DFT results

Within r2SCAN+rVV10, a 4-layer stack of WS2 in AbA BcB CaC AcA stacking (sites lettered from the bottom, anions in capitals) is found to have an in-plane lattice constant held at the single-layer value of 3.173 Å.
Within LAK on r2SCAN geometries, an O atom (bonded to 2 Ga and 1 Zn; 3.16 Å from the defect) at an O vacancy (charge +2; the missing O was bonded to 1 Ga and 2 Zn; nearest metals Zn at 2.6 Å, Zn at 2.8 Å, Zn at 2.9 Å, Ga at 2.9 Å and Ga at 3.5 Å) in InGaZnO4 with an amorphous structure (remark: such values missed their lab check; a learned potential made the glass) is found to have a ¹⁷O C_Q of 5.58 MHz.
adsorbed NO on the Co/Si-terminated (100) surface of CoSi (supercell area of 1.17 nm²) was studied in rev-vdW-DF2 (remark: not checked against measurements; lies above a mixture of thinner and denser layers in rev-vdW-DF2), where its average binding energy per adsorbate at 11.1 per nm², with negative meaning bound equals -1.64 eV and its average binding energy per adsorbate at 11.9 per nm², with negative meaning bound equals -1.54 eV.
Within rev-vdW-DF2, CH3CH2OH adsorbed on the Rh(111) surface precovered with 9.9 × 10^14 CO/cm² (supercell area of 1.01 nm²) is found to have a net Bader charge of the adsorbate of 0.16 e, a change in surface work function after adsorption of -0.74 eV and a highest harmonic vibrational frequency of the adsorbate of 3478 cm-1.
Within r²SCAN, a nearest-neighbor H_i–H_i pair in 2H-MoS2 (2H polytype, at the measured lattice, charge 0, Ci symmetry, atom: one of the defect's two H, with 1 H as neighbours) is found to have a largest wavenumber from the one-atom partial Hessian (rest of the lattice frozen) of 2933 cm-1, an Einstein wavenumber along the intermediate principal axis (all other atoms fixed) of 584 cm-1 and a ν̃_E (softest axis, all other atoms fixed) of 442 cm-1.
Within ωB97M-V//ωB97X-D3(BJ), the gas-phase dissociation Ni(NMe2)⁻ → Ni + NMe2⁻ (remark: not checked against measurements; the double hybrid and the other functionals disagree; a ground state's spin is unsure) is found to have a ΔE_diss(0 K) of 2.55 eV.
the gas-phase reaction [CaI2]2 → 2 CaI2 was studied in CCSD(T)//PBE0-D3(BJ) (remark: not checked against measurements), where its ΔH_diss at 298 K equals 197.1 kJ/mol.
Within transition-state theory on HSE06-D3(BJ)//r2SCAN+rVV10, the reaction Si-H* + RuO4 → Si-(RuO4·H)* on β-Si3N4(0001) slab with coverages of 6.0 nm⁻² for Si-H and 6.0 nm⁻² for NH (cell footprint 1.50 nm², gas pressure set to 10 Pa) (remark: r2SCAN+rVV10 missed its lab check on sticking probabilities) is found to have a log10 kr (reverse reaction, kr in s⁻¹) at 250 °C of -23.3 and a log10 of the probability of reaction per gas-surface collision at 250 °C of -1.0.
Within ωB97M-V//ωB97X-D3(BJ), the appearance of I⁺ from gaseous AlF2I under electron impact (co-products: AlF2 + 2 e⁻) (remark: not checked against measurements) is found to have a thermochemical threshold at 0 K of 13.78 eV.
An O atom (bonded to 1 In and 3 Zn; 2.65 Å from the defect) at interstitial H (charge -1; as H on metal; nearest metals In at 1.9 Å, In at 1.9 Å, Ga at 2.7 Å, Zn at 3.0 Å and Zn at 3.0 Å) in non-crystalline In–Ga–Zn oxide with [In]:[Ga]:[Zn] = 3:1:1 was studied in LAK on r2SCAN geometries (remark: such values missed their lab check; a learned potential made the glass; usually not the lowest form at this charge; includes a lasting rearrangement of the glass), where its ¹⁷O C_Q equals 2.58 MHz.
A Re_Ge center in Ge (q = -1, defect density 1×10²⁰ cm⁻³, without phonon-carrier scattering) was studied in r2SCAN + T-matrix and Boltzmann transport (remark: this method missed its lab check on dopants that give free carriers), where its average defect scattering rate of 0.5 THz phonons from mass contrast alone equals 0.029 ns⁻¹, its average defect scattering rate of 1 THz phonons from mass contrast alone equals 0.66 ns⁻¹, its average defect scattering rate of 1.5 THz phonons from mass contrast alone equals 8.8 ns⁻¹, its average defect scattering rate of 2 THz phonons from mass contrast alone equals 59 ns⁻¹, its average defect scattering rate of 3 THz phonons from mass contrast alone equals 22 ns⁻¹ and its average defect scattering rate of 4 THz phonons from mass contrast alone equals 8.9 ns⁻¹.
Within HSE06 on r2SCAN geometries, an O atom (bonded to 1 In and 2 Ga; 1.89 Å from the defect) at interstitial H (charge -1; as a hydroxyl; nearest metals Zn at 2.6 Å, Ga at 2.6 Å, Ga at 2.7 Å, In at 3.3 Å and In at 3.3 Å) in non-crystalline In–Ga–Zn oxide with [In]:[Ga]:[Zn] = 1:3:2 (remark: such values missed their lab check; a learned potential made the glass; metals trap two of the electrons, and in HSE06 such forms are almost never as stable as charge +1) is found to have a ¹⁷O C_Q of 3.49 MHz.
Within rev-vdW-DF2//r2SCAN+rVV10, the etch step *SnF + HCl(g) → *SnF-Cl + H (on 1 F) (HCl splitting its H-Cl bond) on fluorinated rutile SnO2(110), with 4.7 terminal F and 4.7 bridging F per nm² (1.29 nm² cell) (remark: not checked against measurements; sensitive to the slab's thickness) is found to have an initial-state adsorption energy E_ads (negative values indicate binding) of -0.29 eV.
Within HSE06 on r2SCAN+rVV10 geometries, polar orthorhombic ZrO2 (space group Pca2_1) with 12.5% of the cations replaced by Sc and 6.25% of the anions replaced by F (cell relaxed to zero stress, single Zr28Sc4O60F4 SQS, all units switched together through Pbcm, oxygen penetrating the cation planes) is found to have a calculated VBM–CBM gap (at the transition state) of 5.49 eV.
Within rev-vdW-DF2, a bilayer of GaSe-type In2SSe (S-In-In-Se from the bottom) on InSe in AbbA BccB stacking (sites lettered from the bottom, anions in capitals, strained to a common lattice) (remark: not checked against measurements) is found to have an electrostatic potential step Δφ across the slab (vacuum above minus below) of 163.5 mV, an interlayer shear mode (SM) frequency for rigid layers of 14.0 cm-1 and a rigid-layer breathing mode frequency of 23.8 cm-1.
Within r²SCAN, interstitial Ta in monoclinic HfO2 (P21/c) (net spin 1 μB at charge +4 and 0 μB at charge +3) (remark: the spin is unsure; such energies were too low in their lab check) is found to have a vertical emission energy for radiative capture of an electron by the defect in charge state +4 of 1.51 eV and a vertical defect-to-conduction-band transition energy, initial charge +3 of 2.98 eV.